First-principles data

formula, symmetry, system, functional, remark, result
Al, Fm-3m, "A step (close-packed, with a square microfacet) on the (111) surface, unreconstructed, one layer high, from the vicinal (335) surface with terraces 9.0 Å wide", RPBE on rescaled PBEsol geometries, such dipoles came out smaller than the few measured ones, step dipole per period along the edge (positive values lower the work function) -0.071 D
HZO, #7, "W_{Hf}–V_{Zr}, polar orthorhombic phase, alternating Hf/Zr (001) layers, charge state -2", r2SCAN, -, "Bader charge of one Zr atom 3.1 Å from the defect center 2.66 e; Bader charge of one O atom 3.1 Å from the defect center -1.32 e; Bader charge of one O atom 3.2 Å from the defect center -1.28 e; Bader charge on a single O atom at 3.6 Å from the defect centre, the lower of 2 distinct values there -1.31 e; O QTAIM charge (single atom, 3.6 Å from the defect centre, higher-valued of 2 site types there) -1.24 e; Bader charge of one O atom 3.7 Å from the defect center -1.26 e"
bare monoclinic HfO2(001), -, "O atom (in O2; bonded to O, and to 2 Hf of the surface; O-O 1.40 Å, O-surface Hf 2.19 to 2.30 Å) of reacted O3 (split into O2 (on Hf) and O (on Hf and O)), coverage 0.95 per nm²", r²SCAN on r²SCAN+rVV10 geometries, "the surface is metastable, as it has a lower form; other products may be lower", Bader charge on O in the ground state -0.53 e
aqueous cleavage of the Hf-O bond of Hf(OH)3-OY(OH)2(H2O) (a cluster model of doped or mixed HfO2) by water, -, "neat H₂O, hydrolytic route, 3 added explicit H₂O", ωB97M-V/SMD//B3LYP-D4, "this method missed its lab check; includes the metal's uptake of water; the metal may hold too few waters; forms with a further bridge, which can be much lower, were left out", "Gibbs free energy of association of the separated reactants into the reactant complex at 25 °C -110.6 kJ mol⁻¹; transition-state Gibbs energy with respect to the separated reactants (Hf–O scission, 25 °C) -48.9 kJ mol⁻¹; ΔG of the product complex vs. separated reactants (25 °C) -52.9 kJ mol⁻¹"
TiN/Mo(211) interface with a thin melt-quenched TiN layer on bcc Mo, -, "film areal density 44×10¹⁴ cm⁻², averaged over 2 structural models, A = 146 Å²", r2SCAN, "not checked against measurements; a learned potential made the layer; so thin a layer can crystallize, which makes the result depend on the cell", fraction of reflected electrons with conserved in-plane wavevector 0.31; fraction of electrons undergoing interband reflection 0.43
chlorine-covered rutile TiO2(110) with 2.6 on-top and 2.6 bridge-site Cl atoms per nm², -, "etch step *TiCl + *O + HF(g) + HF(g) → *TiCl-F + *O-H + HF(g) (HF splitting its H-F bond over TiCl and O, with a second HF as the proton's relay), cell area 1.15 nm²", RPBE//r²SCAN+rVV10, not checked against measurements; includes the strain of a crowded layer; other bonds change too; sensitive to the slab's thickness; the product isn't quite the equation's, "reaction energy ΔE = E(separated products) − E(separated reactants) -0.44 eV; ΔE from separated reactants to adsorbed products, prior to desorption -0.73 eV; energy change on desorption of the gaseous product 0.29 eV"
amorphous In-Ga-Zn oxide (In:Ga:Zn = 3:2:1), -, "In atom (bonded to 6 O; 3.59 Å from the defect) at an O vacancy holding one H (charge +1; as H on metal; the missing O was bonded to 2 In and 2 Ga; nearest metals In at 2.0 Å, Ga at 2.3 Å, In at 2.3 Å, Ga at 2.4 Å and In at 2.9 Å)", HSE06 on r²SCAN geometries, "such values missed their lab check, which had only other elements; a learned potential made the glass", ¹¹⁵In quadrupolar coupling constant C_Q 263 MHz
polar orthorhombic (Pca21) ZrO2 with Bi on 6.25% of the cation sites and compensating vacancies on 1.56% of the O sites, -, "mechanically free, single Zr30Bi2O63 SQS, monodomain, long axis as 1, polarization as 3, sign of P taken from the fluorite reference", HSE06, not checked against measurements, "piezoelectric strain constant d33 -1.3 pm/V; piezoelectric strain constant d31 -5.4 pm/V; piezoelectric strain constant d32 -2.8 pm/V; piezoelectric strain constant d15 -5.6 pm/V; piezoelectric strain constant d24 6.9 pm/V; effective piezoelectric coefficient d33,f of a clamped film along c -3.57 pm/V"
clean RuAl(110) surface after uptake of 4.0 N atoms/nm², -, cell area 1.00 nm², r²SCAN+rVV10, r2SCAN+rVV10's magnetism here may be an artefact, "avg. Bader partial charge prior to modification, surface Al binding 1 added N 1.72 e; ⟨q_Bader⟩ after modification, surface Al coordinated by 1 added N 2.06 e; mean Al–Ru back-bond length before modification, for back bonds that stay intact, surface Al bonded to 1 of the added N 2.574 Å; final mean length of surviving Al–Ru back bonds at surface Al coordinated by 1 added N 2.584 Å"
rearranged model of F-containing a-Al2O3 with HF adsorbed at an areal density of 7.2 nm⁻², -, cell area 1.11 nm², r²SCAN+rVV10, "a rebuilt layer, which a real surface needn't reach; one patch of a glass that a learned potential made", valence band maximum of the slab's upper half relative to vacuum -8.41 eV; vacuum-referenced CBM projected on the upper half of the slab -2.88 eV
N DB with two Si back bonds near the Si3N4/Al0.25Ga0.75N interfaces on the polar faces, -, "3.3 Å into the amorphous Si3N4 from interface 2, the N face, (000-1), of Al0.25Ga0.75N against Si3N4, total charge 0, reaction: N• + H2 → N-H + H", r2SCAN, "one path at one site in one model; the released atom ends up bonded, not free; more than one step, with one saddle converged; the reactants have a lower arrangement; only H's modes are counted; not checked against measurements", "ZPE(TS) − ZPE(initial state), H isotope -0.117 eV; ΔZPE of the forward barrier for D -0.083 eV; ZPE(transition state) − ZPE(final state) for hydrogen -0.231 eV; change in reverse barrier height due to zero-point energy, D case -0.164 eV; ZPE(final state) − ZPE(initial state), H isotope 0.115 eV; zero-point energy correction to the reaction energy, with deuterium 0.081 eV"
platinum, #225, Li replacing Pt at the coherent twin interface with (111) twin plane, r2SCAN, this method missed its lab check, "change in fault energy per 1% of sites, estimated for a dilute random solid solution -2.4 mJ/m²"